First-principles data

Within r2SCAN, CsNa₂AgO₂ (space group I4/mmm, #139) is found to have a formation energy of -1.11 eV per atom.